First-principles data

Within r²SCAN+rVV10//rev-vdW-DF2, Ta(NH2)F_ad on N-term. ε-TaN(10-11) (remark: the same calculation in rev-vdW-DF2 missed its lab check) is found to have a formation energy relative to Ta(s), HF(g), NH3(g) and H2(g) of -3.53 eV.
An O atom (bonded to 1 In, 1 Ga and 2 Zn at 1.83 to 2.47 Å) in amorphous indium gallium zinc oxide with an atomic ratio of In:Ga:Zn = 1:3:6 (pristine structure from quench run 1) was studied in HSE06 on r²SCAN geometries (remark: such values missed their lab check; a learned potential made the glass), where its C_Q(¹⁷O) equals 3.11 MHz.
Within DFT-r2SCAN, a V_O defect in the vicinity of the interface between HfO2/SiO2 and Si0.75Ge0.25(001) coherently strained to Si (1.2 Å into the amorphous SiO2 from interface 1, the upper (001) face of Si0.75Ge0.25 against SiO2, total charge 0, reaction: Si-Si + H2 → Si-H + H-Si) (remark: one path at one site in one model; not checked against measurements) is found to have an E_IS relative to neutral site + H2(g) of -0.26 eV, an energy at the top of the minimum-energy path relative to the unreacted neutral site and isolated H2 of 1.82 eV and an E_FS relative to neutral site + H2(g) of -1.35 eV.
the aqueous oxidation of the Si-Si bond of SiH(OH)-Si on an edge of a ten-atom cage cut from silicon and capped with H, as on a (100) face (a cluster model of silicon) by peracetic acid (stepwise oxidation mechanism, 3 additional explicit waters, etchant concentration 1 mol/L) was studied in LC-ωPBE-D3(BJ)/SMD//B3LYP-D4 (remark: this method missed its lab check; a lower path may exist), where its Gibbs free energy barrier at 25 °C (largest rise from the reactants or any preceding minimum) equals 99.5 kJ mol⁻¹ and its log10 of the Eyring rate constant per bond (s⁻¹) at 25 °C and 1 M etchant equals -4.6.
Ru at the coincidence interface between Cu(111) and bcc Ta(110) (interfacial solute density of one atom per 0.78 nm², 14:10 surface cells in coincidence at 10.2°, tantalum layer strained by 3.1% and -2.7%) was studied in DFT-r2SCAN (remark: this method missed its lab check; an idealized interface, with no sites tried inside the Ta; the conductor would break within itself first), where its solute-induced change in the work of separation per solute atom in the Rice-Wang model, solute on the Ta side after fracture (negative = embrittling) equals -0.03 eV and its ΔW_sep (solute on the Ta fracture surface) equals -0.01 J m⁻².
Within r²SCAN + a Boltzmann size-effect model, L12 VIr3 ((110)-oriented single crystal, current direction [001], completely diffuse boundary scattering at the surfaces) (remark: not checked against measurements; its bulk resistivity comes from a calculation that missed its lab check) is found to have a resistivity at 295 K for a film thickness of 5 nm of 20.6 uOhm cm, a resistivity at 295 K for a film thickness of 10 nm of 16.0 uOhm cm and a resistivity at 295 K for a film thickness of 20 nm of 13.4 uOhm cm.
the gas-phase proton-transfer reaction WOF4 + HI → WOF3I + HF was studied in transition-state theory with Eckart tunneling on ωB97M-V//ωB97X-D3(BJ) (remark: this method missed its lab check on rates), where its decadic logarithm of the fraction of reactive collisions in the infinite-pressure limit at 100 °C equals -12.5, its decadic logarithm of the fraction of reactive collisions in the infinite-pressure limit at 200 °C equals -10.6, its decadic logarithm of the fraction of reactive collisions in the infinite-pressure limit at 300 °C equals -9.4 and its decadic logarithm of the fraction of reactive collisions in the infinite-pressure limit at 400 °C equals -8.5.
A metal with a share of the trapped electrons at an O vacancy holding one H (charge -1; with two electrons trapped on metals) in amorphous indium gallium zinc oxide with an atomic ratio of In:Ga:Zn = 3:1:1 was studied in LAK ΔSCF on r²SCAN geometries (remark: not checked against measurements; a learned potential made the glass; most sites may ionize in a larger cell; some sites include a lasting rearrangement of the glass; most sites are probably less stable than at charge +1), where its dispersion (1 s.d.) of gallium 2p core-level shifts among the 5 such sites occupied by gallium equals 0.34 eV and its dispersion (1 s.d.) of indium 3d core-level shifts among the 10 such sites occupied by indium equals 0.28 eV.
Within CCSD(T)//ωB97X-D3(BJ), the dissociative attachment process e + SiH2(CF3) → H + SiH(CF3)⁻ in the gas phase (remark: not checked against measurements) is found to have a thermochemical threshold at 0 K of 1.06 eV.
Within ωB97X-D3(BJ), gaseous Zr(allyl)Cl3 (name: (allyl)trichlorozirconium) is found to have a Hirshfeld atomic charge of Zr of 0.59 e, an allyl Hirshfeld charge of 0.00 e, a lowest net atomic charge on Cl from Hirshfeld population analysis of -0.21 e and a maximum Hirshfeld partial charge among the Cl atoms of -0.19 e.
Within B2GP-PLYP-D3(BJ)//ωB97X-D3(BJ), the gas-phase dissociative electron attachment e⁻ + SiEtF2 → SiEtF⁻ + F (remark: not checked against measurements) is found to have a thermochemical threshold at 0 K of 4.81 eV.
The removal of one surface atom as SiCl4(g) on H-terminated Si(110) (one H per top Si atom) with 9.6 H per nm² replaced by Cl (surface area of 1.25 nm² per cell) was studied in RPBE//r²SCAN+rVV10 (remark: not checked against measurements; an upper bound), where its removal energy at the easiest site found, with any ligands taken from the surface equals 0.50 eV.
Within optB88-vdW//rev-vdW-DF2, HCl adsorbed on Ni/Si-terminated NiSi(111) precovered with 3.5 Cl per nm² (1.16 nm² cell) (remark: the same calculation in rev-vdW-DF2 missed its lab check on clean surfaces) is found to have an adsorption energy, with more negative values meaning stronger binding of -0.32 eV and a change in adsorption energy relative to the clean surface (positive = weaker binding) of -0.01 eV.
An H atom (neighbours In at 1.79 Å (which has 5 O), Ga at 1.83 Å (4 O); nearest O at 2.33 and 2.38 Å) at interstitial H (charge -1; as H on metal; nearest metals In at 1.8 Å, Ga at 1.8 Å, Zn at 2.8 Å, Ga at 3.0 Å and In at 3.1 Å) in amorphous indium gallium zinc oxide with an atomic ratio of In:Ga:Zn = 2:3:1 was studied in DFT-r2SCAN (remark: such values missed their lab check, which had only other elements; a learned potential made the glass; usually not the lowest form at this charge), where its ²H quadrupole coupling constant C_Q equals 0.075 MHz and its electric field gradient asymmetry parameter equals 0.15.
gaseous butyrolactone (name: γ-butyrolactone) was studied in PBE0-D3(BJ)//ωB97X-D3(BJ), where its VIE equals 10.10 eV and its adiabatic IE equals 9.77 eV.
Within ωB97X-D3(BJ), gaseous Ru(CO)4(PMe3)⁺ (doublet, cation of: tetracarbonyl(trimethylphosphine)ruthenium) is found to have a Hirshfeld atomic charge of Ru of 0.24 e, an algebraically smallest Hirshfeld charge of an individual carbon monoxide ligand of 0.05 e, a highest sum of the C and O Hirshfeld charges within one carbonyl ligand of 0.09 e, a Hirshfeld charge on the trimethylphosphine ligand of 0.47 e, a Hirshfeld atomic spin population of ruthenium of 0.61 and a Hirshfeld spin population per carbonyl ligand (minimum value) of 0.06.